Calculated properties

* RbGdTe4 (100) (space group P4/nbm), 10.1 Å thin film: r2SCAN net magnetic moment μ 1.2 μB per atom
* Sc2PtPd (space group P4/mmm), neutral Pd vacancy, 32-atom cell, from the pure elements: PBEsol formation energy 1.9 eV
* RbK3Au2P2 (space group Pm), neutral gold interstitial (Au_{i}), 32-atom cell, μ_i = μ_i(pure element): LDA (remark: doubtful: it includes the strain energy of another functional's geometry) formation energy 1.1 eV
* W2SeTe3 (space group P21/m), two-dimensional (2D) nanosheet, 1 layer thick: revTPSS (remark: doubtful) CBM depth below vacuum 3.8 eV